[PBEsol ΔSCF on r2SCAN+rVV10 geometries] β-Ga2O3 (010) surface without adsorbates, B atom (in BCl2; bonded to 2 Cl, and to 2 O of the surface) of reacted BCl3 (split into BCl2 (on Ga and O) and Cl (on Ga)), coverage 0.73 × 10¹⁴ cm⁻² (remark: its lab check passed, but had no case like this; the surface is metastable, as it has a lower form; other products may be lower): binding energy Eb of the boron 1s level with respect to the vacuum level of the surface without adsorbates (calibrated to one measured line) = 199.27 eV